AlB2-type MgB₂ [P6/mmm, no. 191], (10-11) surface plane, film 6.3 angstroms in thickness | GGA-PBEsol | DOS near E_F (about ±0.2 eV) 0.389 states/eV per atom
LiCuAg₂Cl₄ [I-42m, no. 121] | HSE | power reflection coefficient at 589 nm 7.888 % | n at 589 nm 1.781 | Im(ñ) at 589 nm 0.000 | n at 193 nm 2.007 | Im(ñ) at 193 nm 0.250